DFT results

We ran DFT (r2SCAN) on monoclinic CoCaC (P21/c) and found that its plasma frequency ωp is 1.49 eV, its root-mean-square Fermi velocity is 3.04 ×10⁵ m/s, its product of electrical resistivity ρ and carrier mean free path λ is 72.7 ×10⁻¹⁶ Ω m², its minimum unscreened plasma frequency is 0.52 eV, its largest principal plasma frequency is 1.80 eV and its product of bulk resistivity and mean free path (ρ0λ) along the optimal axis is 50.3 ×10⁻¹⁶ Ω m².
We ran DFT (r2SCAN) on monoclinic Mn3YGe2 (C2/m) and found that its plasma frequency ωp is 1.27 eV, its root-mean-square Fermi velocity is 1.19 ×10⁵ m/s, its product of electrical resistivity ρ and carrier mean free path λ is 41.3 ×10⁻¹⁶ Ω m², its minimum unscreened plasma frequency is 0.82 eV, its largest principal plasma frequency is 1.79 eV and its product of bulk resistivity and mean free path (ρ0λ) along the optimal axis is 22.0 ×10⁻¹⁶ Ω m².
When TiFe4Al3 (P4/mmm) is calculated with DFT (r2SCAN), the plasma frequency ωp is 2.59 eV, the root-mean-square Fermi velocity is 2.75 ×10⁵ m/s, the product of electrical resistivity ρ and carrier mean free path λ is 21.9 ×10⁻¹⁶ Ω m², the minimum unscreened plasma frequency is 2.50 eV, the largest principal plasma frequency is 2.64 eV and the product of bulk resistivity and mean free path (ρ0λ) along the optimal axis is 20.6 ×10⁻¹⁶ Ω m².
When monoclinic CrMn3Mg2S8 (C2/m) is calculated with DFT (r2SCAN), the plasma frequency ωp is 1.42 eV, the root-mean-square Fermi velocity is 2.74 ×10⁵ m/s, the product of electrical resistivity ρ and carrier mean free path λ is 72.1 ×10⁻¹⁶ Ω m², the minimum unscreened plasma frequency is 1.20 eV, the largest principal plasma frequency is 1.66 eV and the product of bulk resistivity and mean free path (ρ0λ) along the optimal axis is 49.3 ×10⁻¹⁶ Ω m².
When tetragonal RhZr2Mg (P4mm) is calculated with DFT (r2SCAN), the plasma frequency ωp is 3.59 eV, the root-mean-square Fermi velocity is 4.99 ×10⁵ m/s, the product of electrical resistivity ρ and carrier mean free path λ is 19.8 ×10⁻¹⁶ Ω m², the minimum unscreened plasma frequency is 3.32 eV, the largest principal plasma frequency is 3.71 eV and the product of bulk resistivity and mean free path (ρ0λ) along the optimal axis is 18.2 ×10⁻¹⁶ Ω m².
When rhombohedral U3ScCs2O12 (R-3m) is calculated with DFT (r2SCAN), the plasma frequency ωp is 1.10 eV, the root-mean-square Fermi velocity is 1.50 ×10⁵ m/s, the product of electrical resistivity ρ and carrier mean free path λ is 66.1 ×10⁻¹⁶ Ω m², the minimum unscreened plasma frequency is 0.85 eV, the largest principal plasma frequency is 1.48 eV and the product of bulk resistivity and mean free path (ρ0λ) along the optimal axis is 40.3 ×10⁻¹⁶ Ω m².
We ran DFT (r2SCAN) on tetragonal Al2Au2La (P4/nmm) and found that its plasma frequency ωp is 4.87 eV, its root-mean-square Fermi velocity is 5.93 ×10⁵ m/s, its product of electrical resistivity ρ and carrier mean free path λ is 13.1 ×10⁻¹⁶ Ω m², its minimum unscreened plasma frequency is 3.65 eV, its largest principal plasma frequency is 5.38 eV and its product of bulk resistivity and mean free path (ρ0λ) along the optimal axis is 11.0 ×10⁻¹⁶ Ω m².
When hexagonal In3IrSr3Ge2 (P-62m) is calculated with DFT (r2SCAN), the plasma frequency ωp is 3.10 eV, the root-mean-square Fermi velocity is 3.51 ×10⁵ m/s, the product of electrical resistivity ρ and carrier mean free path λ is 22.0 ×10⁻¹⁶ Ω m², the minimum unscreened plasma frequency is 2.31 eV, the largest principal plasma frequency is 3.42 eV and the product of bulk resistivity and mean free path (ρ0λ) along the optimal axis is 18.2 ×10⁻¹⁶ Ω m².
When tetragonal Al2Ir2CoTi2Mg (P-4m2) is calculated with DFT (r2SCAN), the plasma frequency ωp is 2.37 eV, the root-mean-square Fermi velocity is 2.70 ×10⁵ m/s, the product of electrical resistivity ρ and carrier mean free path λ is 25.4 ×10⁻¹⁶ Ω m², the minimum unscreened plasma frequency is 2.23 eV, the largest principal plasma frequency is 2.43 eV and the product of bulk resistivity and mean free path (ρ0λ) along the optimal axis is 23.4 ×10⁻¹⁶ Ω m².
When hexagonal Al12Ir7Ca2 (P-6) is calculated with DFT (r2SCAN), the plasma frequency ωp is 3.07 eV, the root-mean-square Fermi velocity is 4.23 ×10⁵ m/s, the product of electrical resistivity ρ and carrier mean free path λ is 24.5 ×10⁻¹⁶ Ω m², the minimum unscreened plasma frequency is 1.85 eV, the largest principal plasma frequency is 4.63 eV and the product of bulk resistivity and mean free path (ρ0λ) along the optimal axis is 11.7 ×10⁻¹⁶ Ω m².
We ran DFT (r2SCAN) on monoclinic RuW3V6 (P21/m) and found that its plasma frequency ωp is 5.00 eV, its root-mean-square Fermi velocity is 4.78 ×10⁵ m/s, its product of electrical resistivity ρ and carrier mean free path λ is 10.3 ×10⁻¹⁶ Ω m², its minimum unscreened plasma frequency is 4.79 eV, its largest principal plasma frequency is 5.32 eV and its product of bulk resistivity and mean free path (ρ0λ) along the optimal axis is 9.21 ×10⁻¹⁶ Ω m².
We ran DFT (r2SCAN) on tetragonal InZn2Rh5Y2 (P4/mbm) and found that its plasma frequency ωp is 4.19 eV, its root-mean-square Fermi velocity is 4.52 ×10⁵ m/s, its product of electrical resistivity ρ and carrier mean free path λ is 13.5 ×10⁻¹⁶ Ω m², its minimum unscreened plasma frequency is 3.14 eV, its largest principal plasma frequency is 5.75 eV and its product of bulk resistivity and mean free path (ρ0λ) along the optimal axis is 7.40 ×10⁻¹⁶ Ω m².
We ran DFT (r2SCAN) on cubic SnCo10B3 (Fm-3m) and found that its plasma frequency ωp is 2.30 eV, its root-mean-square Fermi velocity is 1.44 ×10⁵ m/s, its product of electrical resistivity ρ and carrier mean free path λ is 20.2 ×10⁻¹⁶ Ω m² and its spin polarization of the current is 66 %.
When orthorhombic In5TaZr6 (Cmmm) is calculated with DFT (r2SCAN), the plasma frequency ωp is 2.55 eV, the root-mean-square Fermi velocity is 2.97 ×10⁵ m/s, the product of electrical resistivity ρ and carrier mean free path λ is 24.4 ×10⁻¹⁶ Ω m², the minimum unscreened plasma frequency is 2.16 eV, the largest principal plasma frequency is 2.77 eV and the product of bulk resistivity and mean free path (ρ0λ) along the optimal axis is 21.1 ×10⁻¹⁶ Ω m².
We ran DFT (r2SCAN) on tetragonal Rh5Ge7 (I4mm) and found that its plasma frequency ωp is 2.64 eV, its root-mean-square Fermi velocity is 3.06 ×10⁵ m/s, its product of electrical resistivity ρ and carrier mean free path λ is 23.1 ×10⁻¹⁶ Ω m², its minimum unscreened plasma frequency is 2.60 eV, its largest principal plasma frequency is 2.66 eV and its product of bulk resistivity and mean free path (ρ0λ) along the optimal axis is 22.6 ×10⁻¹⁶ Ω m².
We ran DFT (r2SCAN) on rhombohedral GaZnRhBa (R3m) and found that its plasma frequency ωp is 4.41 eV, its root-mean-square Fermi velocity is 5.67 ×10⁵ m/s, its product of electrical resistivity ρ and carrier mean free path λ is 16.4 ×10⁻¹⁶ Ω m², its minimum unscreened plasma frequency is 2.43 eV, its largest principal plasma frequency is 5.12 eV and its product of bulk resistivity and mean free path (ρ0λ) along the optimal axis is 13.1 ×10⁻¹⁶ Ω m².
We ran DFT (r2SCAN) on hexagonal diiron silicide (P-62m) and found that its plasma frequency ωp is 3.01 eV, its root-mean-square Fermi velocity is 2.97 ×10⁵ m/s, its product of electrical resistivity ρ and carrier mean free path λ is 24.0 ×10⁻¹⁶ Ω m², its minimum unscreened plasma frequency is 2.90 eV, its largest principal plasma frequency is 3.21 eV and its product of bulk resistivity and mean free path (ρ0λ) along the optimal axis is 17.2 ×10⁻¹⁶ Ω m².
When Sr6RhPd (Amm2) is calculated with r2SCAN+rVV10, the plasma frequency ωp is 2.37 eV, the root-mean-square Fermi velocity is 3.74 ×10⁵ m/s, the product of electrical resistivity ρ and carrier mean free path λ is 34.2 ×10⁻¹⁶ Ω m², the minimum unscreened plasma frequency is 1.99 eV, the largest principal plasma frequency is 2.59 eV and the product of bulk resistivity and mean free path (ρ0λ) along the optimal axis is 28.8 ×10⁻¹⁶ Ω m².
We ran DFT (r2SCAN) on hexagonal TiHfP2 (P63mc) and found that its plasma frequency ωp is 2.90 eV, its root-mean-square Fermi velocity is 3.96 ×10⁵ m/s, its product of electrical resistivity ρ and carrier mean free path λ is 25.0 ×10⁻¹⁶ Ω m², its minimum unscreened plasma frequency is 2.14 eV, its largest principal plasma frequency is 3.22 eV and its product of bulk resistivity and mean free path (ρ0λ) along the optimal axis is 21.4 ×10⁻¹⁶ Ω m².
We ran DFT (r2SCAN) on tetragonal PdIr3Sc4 (P4/mmm) and found that its plasma frequency ωp is 4.42 eV, its root-mean-square Fermi velocity is 6.38 ×10⁵ m/s, its product of electrical resistivity ρ and carrier mean free path λ is 17.4 ×10⁻¹⁶ Ω m², its minimum unscreened plasma frequency is 3.03 eV, its largest principal plasma frequency is 6.33 eV and its product of bulk resistivity and mean free path (ρ0λ) along the optimal axis is 9.14 ×10⁻¹⁶ Ω m².
When rhombohedral Y5S4 (R-3m) is calculated with DFT (r2SCAN), the plasma frequency ωp is 3.28 eV, the root-mean-square Fermi velocity is 4.23 ×10⁵ m/s, the product of electrical resistivity ρ and carrier mean free path λ is 21.1 ×10⁻¹⁶ Ω m², the minimum unscreened plasma frequency is 2.63 eV, the largest principal plasma frequency is 3.56 eV and the product of bulk resistivity and mean free path (ρ0λ) along the optimal axis is 18.7 ×10⁻¹⁶ Ω m².
When PdAu6 (R-3m) is calculated with DFT (r2SCAN), the plasma frequency ωp is 7.28 eV, the root-mean-square Fermi velocity is 11.3 ×10⁵ m/s, the product of electrical resistivity ρ and carrier mean free path λ is 10.8 ×10⁻¹⁶ Ω m², the minimum unscreened plasma frequency is 6.80 eV, the largest principal plasma frequency is 7.51 eV and the product of bulk resistivity and mean free path (ρ0λ) along the optimal axis is 10.4 ×10⁻¹⁶ Ω m².
When orthorhombic AgCuBa2 (Amm2) is calculated with DFT (r2SCAN), the plasma frequency ωp is 3.55 eV, the root-mean-square Fermi velocity is 4.72 ×10⁵ m/s, the product of electrical resistivity ρ and carrier mean free path λ is 19.5 ×10⁻¹⁶ Ω m², the minimum unscreened plasma frequency is 2.83 eV, the largest principal plasma frequency is 4.21 eV and the product of bulk resistivity and mean free path (ρ0λ) along the optimal axis is 14.6 ×10⁻¹⁶ Ω m².
When monoclinic Sc6P3SeS2 (C2/m) is calculated with DFT (r2SCAN), the plasma frequency ωp is 4.37 eV, the root-mean-square Fermi velocity is 6.08 ×10⁵ m/s, the product of electrical resistivity ρ and carrier mean free path λ is 16.4 ×10⁻¹⁶ Ω m², the minimum unscreened plasma frequency is 3.78 eV, the largest principal plasma frequency is 4.74 eV and the product of bulk resistivity and mean free path (ρ0λ) along the optimal axis is 14.4 ×10⁻¹⁶ Ω m².